r²SCAN+rVV10 gives a surface O atom (bonded to H and Si, and to Al of the adsorbate; 0.1 Å above the adsorbate-free surface's top heavy atom) beside intact adsorbed AlMe3 on α-cristobalite SiO2 (101) with silanol number αOH = 4.9 nm⁻² (single silanols) (surface coverage 0.61 nm⁻²) a bond length O-H of 0.97 Å, a bond length O-Si of 1.66 Å and a bond length O-Al (to the adsorbate) of 2.01 Å.